DFT results

pair of bare Cu(111) and, as its reference, amorphous SiO2 with 4.1 OH/nm², initial uptake of TiI4 with no inhibitor, partial pressure of the precursor: 10 Pa
functional: transition-state theory on optB88-vdW//r²SCAN+rVV10 (no better than guessing on published processes)
remark: r2SCAN+rVV10 missed its lab check on sticking probabilities; first steps on ideal surfaces, not a film's selectivity; one patch of a glass that a learned potential made; the slab has a lower form; this approach missed its lab check on selectivity; uptake on Cu(111) may be too high; uptake on SiO2 may be too low
log10 of the Cu(111)/SiO2 uptake rate ratio at 250 °C: 1.1
log10 of the Cu(111)/SiO2 uptake rate ratio at 400 °C: 1.6